Computed values

α-cristobalite SiO2(101) surface with 2.4 OSi(CH3)3 and 2.4 OH groups per nm², C atom (in C4H8O; bonded to 3 H and C) of reacted butanal (turned into C5H11O (with CH3 from the slab, on Si)), coverage 0.61 per nm²
functional: r2SCAN on r2SCAN+rVV10 geometries
remark: one of several forms of this termination; other products may be lower
Bader charge of C (ground state): 0.00 e
Bader charge of C (with the core hole, counting its charge): -1.08 e
adsorbate's gain of Bader electrons with the core hole (which overstates the charge transfer): 0.12